Calculated properties

Q: What does HSE06 give for a near-interface Si dangling bond with three O neighbours in SiO₂/Si(001) (model 4) (3.8 Å into the amorphous SiO2 from interface 1, total charge +1, reaction: Si-H + H on an anion → bare Si + H2) (remark: one path at one site in one model; the bonds that change differ from those named; the reactants have a lower arrangement; this method missed its lab check)?
A: The ΔEIS relative to a lone neutral dangling bond, H₂ gas and a hole at Ev of Si is -0.98 eV.